Mg$_2$ScPd in F$\bar{4}$3m, (110) face, d$_{slab}$ = 9.4 Å; r²SCAN+rVV10 (remark: doubtful: it includes the strain energy of another functional's geometry); surface energy: 1.1 J/m²
Ca$_2$Pd$_3$Sb$_2$ in C2/m, (100) face, d$_{slab}$ = 9.9 Å; HISS (remark: doubtful: it includes the strain energy of another functional's geometry); surface energy: 0.8 J/m²
AlB2-type GdB$_2$, (11$\bar{2}$0) face, d$_{slab}$ = 6.5 Å; DFT (PBEsol); surface energy: 2.0 J/m²
MoP$_2$ in Cmc2$_1$, (100) face, d$_{slab}$ = 4.7 Å; HSE06 hybrid DFT (remark: doubtful: it includes the strain energy of another functional's geometry); surface energy: 2.6 J/m²
CdPo in F$\bar{4}$3m, (110) face, d$_{slab}$ = 9.5 Å; DFT (PBEsol); surface energy: 0.2 J/m²
CuTiGe in P6$_3$mc, (11$\bar{2}$0) face, d$_{slab}$ = 6.1 Å; DFT (PBEsol); surface energy: 1.9 J/m²
RhCu3Al6 in P3m1, (11-20) surface, 4.1 Å film; r²SCAN+D3(BJ) (remark: doubtful: it includes the strain energy of another functional's geometry); surface energy: 1.7 J/m²
SrNi$_2$ZnF$_8$ in Cmmm, (100) face, d$_{slab}$ = 10.2 Å; PET-OMat-S (machine-learned potential); surface energy: 0.6 J/m²
Ti$_3$Ru$_2$ in P4/mmm, (101) face, d$_{slab}$ = 6.0 Å; r2SCAN meta-GGA; surface energy: 2.8 J/m²
Co2Ni3 in R-3m, (0001) surface, 10.0 Å film; DFT (PBEsol); surface energy: 2.2 J/m²
MgLaPt$_4$Al$_2$ in R$\bar{3}$m, (11$\bar{2}$0) face, d$_{slab}$ = 4.3 Å; DFT (PBEsol); surface energy: 1.4 J/m²
YSc2Pd3 in P4/mmm, (101) surface, 9.4 Å film; r2SCAN meta-GGA; surface energy: 1.5 J/m²